Simulation summary

When Ge₅SSeTe₃ (Cm) (uniaxial strain ∥ [010]: +2%) is calculated with DFT-LDA, the strain energy per atom is 2.463 meV/atom and the uniaxial stress (tension positive) is 1.670 GPa. We ran EAM (force field) on α2-Ti₃Al (uniaxial strain ∥ [0001]: +1%) and found that its strain energy per atom is 0.974 meV/atom and its uniaxial stress (tension positive) is 1.800 GPa. When HfSSe (R3m) (uniaxial strain ∥ [1-100]: +2.4%, transverse dimensions constant) is calculated with PET-OMat-S+D3(BJ) (machine-learned potential), the strain energy per atom is 4.797 meV/atom and the uniaxial stress (tension positive) is 2.829 GPa. When Hf₂NbTiO₈ (P-42m) (biaxial ε∥ = -1.5%, (001) plane) is calculated with SevenNet-0 (machine-learned potential), the strain energy per atom is 5.835 meV/atom and the average in-plane stress (tensile positive) is -5.754 GPa. When Mg₄GeSiO₈ (P3m1) (biaxial ε∥ = +2.25%, (10-10) plane) is calculated with SevenNet-l3i5 (machine-learned potential), the strain energy per atom is 8.101 meV/atom and the average in-plane stress (tensile positive) is 5.064 GPa. We ran r2SCAN meta-GGA on Li2NiMn3O8 (R-3m) (+1% biaxial strain in the (0001) plane) (remark: not the ground state; doubtful: it includes the strain energy of another functional's geometry) and found that its strain energy per atom is 5.638 meV/atom. We ran SevenNet-l3i5 (machine-learned potential) on InGa₂Bi₃ (P3m1) (biaxial ε∥ = +0.8%, (0001) plane) and found that its strain energy per atom is 0.861 meV/atom and its average in-plane stress (tensile positive) is 0.484 GPa. When Si2GeSn (P3m1) (-1.5% biaxial strain in the (0001) plane) is calculated with DFT (PBE), the strain energy per atom is 5.503 meV/atom and the average in-plane stress (tensile positive) is -2.336 GPa. When AlNbRu₆ (P4/mmm) (biaxial ε∥ = +1.2%, (001) plane) is calculated with PET-OMat-S (machine-learned potential), the strain energy per atom is 2.510 meV/atom and the average in-plane stress (tensile positive) is 2.426 GPa. We ran CHGNet 0.3.0 (machine-learned potential) on VNbO₄ (Cmmm) (uniaxial strain ∥ [100]: -3%, transverse dimensions constant) and found that its strain energy per atom is 12.34 meV/atom and its uniaxial stress (tension positive) is -12.55 GPa. When TiO2-II (Pbcn) (+1% uniaxial strain along [001]) is calculated with GFN1-xTB (tight binding), the strain energy per atom is 0.636 meV/atom and the uniaxial stress (tension positive) is 2.215 GPa. When cubic LaAlO₃ (Pm-3m) (biaxial ε∥ = -2%, (111) plane) is calculated with DFT (PBEsol), the strain energy per atom is 13.34 meV/atom and the average in-plane stress (tensile positive) is -10.29 GPa.